Simulation summary

Compound	Symmetry	System	Method	Remark	CBM effective mass [m_e]
Cd1 Ge1 O4 Zn1	Pmma, no. 51	-	LDA	-	0.19
ordered Ga0.25Al0.75Sb0.5As0.5	Pm, no. 6	-	WC	-	0.07
Ba2SnPbZr4O12	Amm2	-	WC	-	1.06
Cd1 S2 Sn1	R3m, no. 160	sheet, 2 layers	PBE+D3	-	0.46
Pb3 S2 Se1	C2/m, no. 12	-	GGA-PBEsol	doubtful	0.14
MgZn2Cd2O5	Cm	-	GGA-PBEsol	-	0.11
Hf1 S6 Ti1 Zr1	R3, no. 146	sheet, 2 layers	LDA	-	0.53
3R-MoSe2	-	sheet, 3 layers	LDA	-	0.65
SnSiC2	R3m	-	GGA-PBE	-	0.32
K2PO3F	Pnma	-	GGA-PBEsol	-	0.52
Al1 As1 Ga1 In4 P5	Cm, no. 8	-	GGA-PBE	-	0.06
ordered Al0.875In0.125Sb0.875As0.125	Cm, no. 8	-	GGA-PBEsol	doubtful	0.16
Sn3SSe5	Cm	sheet, 1 layer	LDA	doubtful	0.32
Ag1 Cu6 K1 O4	R-3m, no. 166	-	mBJ	-	1.87
N2 Si1 Zn1	R3m, no. 160	-	PBE+D3	-	0.20
Ni3 Pd1 Sn4 Zr4	P-43m, no. 215	-	GGA-PBE	doubtful: the gap is so narrow that the bands may be inverted	0.52
ordered Cs1.5K0.5PtC2	P3m1, no. 156	-	GGA-PBE	-	0.38
Ba1 O6 Ta2	Pbam, no. 55	-	GGA-PBE	-	2.10
ordered W0.5Mo0.5Te2	Pmma, no. 51	-	rev-vdW-DF2	doubtful	0.47
Al1 Ga9 In2 N12	Cm, no. 8	-	GGA-PBEsol	-	0.15
Li2SiGeO5	Cc	-	AM05	-	0.57
La1 Na1 O6 Ti1 Zr1	P2/m, no. 10	-	PW91	-	0.72
Sr3CaZn2W2O12	P1	-	vdW-DF-C09	doubtful	1.96
ordered Hf0.25Zr0.5Ti0.25SO	C2, no. 5	-	r²SCAN	doubtful	0.61